{"formula": "(0001) LaF₃", "case": "reaction La* + F* + Hdmae(g) → La(dmae)* + HF(g) (dmae = 2-dimethylaminoethoxide) at a top La atom (originally bonded to 9 F), periodic surface cell, 1.33 nm² in area", "xc": "ωB97M-V//r2SCAN+rVV10", "remark": "not checked against measurements", "ΔE_uptake of the ligand [eV]": -0.31}
{"formula": "Ru(PF₂)(PF₃)₂* dissociation into Ru(PF₂)(PF₃)* and PF₃* on Ru(0001)", "xc": "RPBE//rev-vdW-DF2", "remark": "an earlier saddle may be higher", "barrier height from the adsorbed reactant to the transition state [eV]": 0.53}
{"formula": "gaseous ZnCl(acac)", "case": "name: (acetylacetonato)chlorozinc", "xc": "ωB97M-V//ωB97X-D3(BJ)", "C 2p character of the added electron's orbital in the geometry-optimised anion [%]": 63, "O 2p character of the added electron's orbital in the geometry-optimised anion [%]": 23, "H 1s character of the added electron's orbital in the geometry-optimised anion [%]": 9, "weight of the relaxed anion's excess-electron orbital outside the span of the occupied free-atom shells [%]": 5, "RMS orbital radius of the additional electron in the relaxed negative ion [Å]": 2.1}
{"formula": "wurtzite GaN doped with Sc (41.7% of all cation sites), with the dopants restricted to alternating c-planes", "case": "no external stress, supercell composition Ga₂₈Sc₂₀N₄₈", "xc": "LDA", "remark": "not checked against measurements", "static dielectric constant perpendicular to c at fixed strain": 11.62, "static dielectric constant along c at fixed strain": 13.29}
{"formula": "gas-phase reaction TaHF4 → TaHF3 + F", "xc": "ωB97M-V//PBE0-D3(BJ)", "bond dissociation enthalpy at 298 K [kJ/mol]": 578.8, "free energy change ΔG for the reaction at 298 K, 1 bar [kJ/mol]": 534, "free energy change ΔG for the reaction at 500 K, 1 bar [kJ/mol]": 502, "free energy change ΔG for the reaction at 700 K, 1 bar [kJ/mol]": 471}
{"formula": "interstitial hydrogen near the interface between SiO₂ and Si(110)", "case": "1.5 Å into the Si from interface 1, bonded to 2 Si at charge +1, bonded to 1 Si at charge -1", "xc": "TASK", "remark": "one site in one model; its depth differs with its charge; the same calculation in HSE06 missed its lab check", "Fermi energy relative to the Si VBM at which charge states +1 and -1 are equally stable [eV]": 0.86}
{"formula": "H adsorbed on clean Si(111)-2×2 (adatom and rest-atom structure), 7.8 atoms/nm²", "case": "periodic surface cell, 1.53 nm² in area", "xc": "r2SCAN+rVV10", "remark": "a rebuilt layer, which a real surface needn't reach; from a provisional projection", "mean H-Si ICOHP for added hydrogen bonded to 1 Si [eV]": -6.06, "mean BO(H–Si) by ICOBI, added H bonded to 1 Si": 0.94}
{"formula": "Ge in place of one Sc atom 2.6 Å below the Sc-terminated ScSi(010) surface", "case": "axes c < a < b", "xc": "r2SCAN+rVV10 on rescaled rev-vdW-DF2 geometries", "remark": "the same calculation in rev-vdW-DF2 missed its lab check on pure metals; run without spin, though it may be magnetic", "ΔE_sub (Ge from Ge(s), Sc to Sc(s)) [eV]": 3.34}
{"formula": "transfer of one N(CH₃)₂ group from adsorbed Ta(N(CH₃)₂)5 to the Al-terminated Al₃Ta(110) surface to leave adsorbed Ta(N(CH₃)₂)4", "xc": "rev-vdW-DF2", "remark": "this method puts whole depositions too far uphill", "energy of reaction with all species adsorbed separately [eV]": -1.91}
{"formula": "gas-phase dissociation WCp2 → WCp + Cp", "xc": "B2GP-PLYP-D3(BJ)//ωB97X-D3(BJ)", "remark": "not checked against measurements; a ground state's spin is unsure; a structure keeps a stray imaginary mode", "bond dissociation energy (BDE) at 0 K [eV]": 6.11}
{"formula": "gas-phase reaction HfCp2Cl2 → HfCp2Cl + Cl", "xc": "ωB97M(2)//PBE0-D3(BJ)", "remark": "not checked against measurements", "molar reaction enthalpy at 298 K [kJ/mol]": 452.1}
{"formula": "zinc-blende GaAs", "sg": "F4̄3m", "case": "complex formed by a vacancy on the As sublattice and H at an interstitial site, charge +2, atom: Ga with 1 H at 1.61 Å and 3 As at 2.46 Å, 1.6 Å from the defect", "xc": "PBEsol ΔSCF on r2SCAN geometries", "remark": "such values missed their lab check, which had only other elements; one k-point can split like atoms by about 0.3 eV", "Ga 2p core-level shift relative to the perfect crystal [eV]": 0.30}
{"formula": "the second transition state in the aqueous cleavage of the Si-O bond of Si-OH at a corner of the cube Si8O12, whose other corners bear H (a cluster model of SiO2) by HF", "case": "3 further explicit waters, etchant at 1 mol/L, associative path; at this point: Si-O breaks", "xc": "ωB97M-V/SMD//B3LYP-D4", "Si(central)–O(leaving) Wiberg index": 0.25, "IAO charge on the central Si atom [e]": 1.97, "IAO charge on the leaving O [e]": -0.74}
{"formula": "an O vacancy near the interface of amorphous ZrO2 on amorphous SiO2", "case": "2.7 Å into the amorphous ZrO2 from interface 1, total charge +1, reaction: H in the O vacancy → the vacancy + H on a nearby anion", "xc": "r2SCAN + harmonic transition-state theory", "remark": "one path at one site in one model; only H's modes are counted; no tunnelling; not checked against measurements", "H/D KIE for the forward step at 125 °C": 0.7, "H/D KIE for the forward step at 400 °C": 1.0}
{"formula": "amorphous oxide with a metal composition of In:Ga:Zn = 2:1:1", "case": "O atom (bonded to 1 In, 2 Ga and 1 Zn at 1.85 to 2.24 Å), defect-free, melt-quenched sample 2", "xc": "r2SCAN with semicore states", "remark": "such values missed their lab check; a learned potential made the glass", "¹⁷O C_Q [MHz]": 2.77}
{"formula": "oxygen-deficient Y-doped rutile TiO₂ (2 Ti-site Y and 1 O vacancy in 8 f.u.)", "case": "single-domain (101) thin film coherent with IrO₂, at 0 K and constant strain, energetically preferred among sampled configurations, P1 structure, axes of the rutile parent cell", "xc": "LDA", "remark": "the same calculation in r2SCAN+rVV10 missed its lab check; the rutile cell is partly reconstructed; the cell is polar, so this may be a frozen ferroelectric's response; undoped rutile TiO2 comes out much too soft", "effective dielectric constant perpendicular to the film plane over a ±1 MV/cm field range": 44.2, "change in out-of-plane polarization from 0 to 1 MV/cm, for the stiffer sign of the field [μC cm⁻²]": 3.81, "capacitive energy density at 1 MV/cm (E ⊥ film plane, stiffer bias direction) [J/cm³]": 1.91}